formula, symmetry, system, method, remark, mean Fermi velocity [×10⁵ m/s]
AlLa3, Pm-3m, after r2SCAN structural relaxation, PBEsol, the lattice has imaginary phonons at 295 K in one or more functionals, 4.01
hexagonal NiMg2, -, after r2SCAN structural relaxation, LAK, -, 4.94
ThCr2Si2-type Ru2BaAs2, -, after r2SCAN structural relaxation, r2SCAN + spin-orbit coupling, -, 4.79
LiRh2Ge, Fm-3m, r2SCAN structure, LAK, -, 9.01